Computed values

Experimentally, SiO2 (P3221) has a shear modulus of 45.6 GPa (quartz) and a Young's modulus of 76 GPa (quartz, single crystal, whisker, along whisker axis). When α-quartz silicon(IV) oxide is calculated with BKS (force field), the modulus of rigidity (Hill average) is 41.34 GPa, the VRH Young's modulus is 92.68 GPa and the energy relative to the P41212 phase is -56.81 meV per atom.
We ran MACE-MPA-0 (machine-learned potential) on Bi₂PbSnO₆ (space group R-3) and found that its modulus of rigidity (Hill average) is 30.33 GPa, its VRH Young's modulus is 79.29 GPa, its elastic constant C11 is 128.4 GPa, its elastic constant C12 is 81.29 GPa, its elastic constant C13 is 27.43 GPa and its elastic constant C33 is 106.2 GPa.
When RuNiSi₄ (space group P4/mmm) is calculated with PET-OMat-S (machine-learned potential), the modulus of rigidity (Hill average) is 45.24 GPa, the VRH Young's modulus is 123.5 GPa, the elastic constant C11 is 218.4 GPa, the elastic constant C12 is 100.9 GPa, the elastic constant C13 is 131.8 GPa and the elastic constant C33 is 207.3 GPa.
We ran PET-OMAD-S+D3(BJ) (machine-learned potential) on In4SeS3 (space group P1) and found that its modulus of rigidity (Hill average) is 21.58 GPa, its VRH Young's modulus is 56.88 GPa, its polycrystalline Poisson's ratio ν (Hill average) is 0.318, its longitudinal sound velocity vl (polycrystalline) is 3.674 km s⁻¹, its shear sound speed (polycrystalline) is 1.899 km s⁻¹ and its Debye temperature (elastic) is 225.9 K.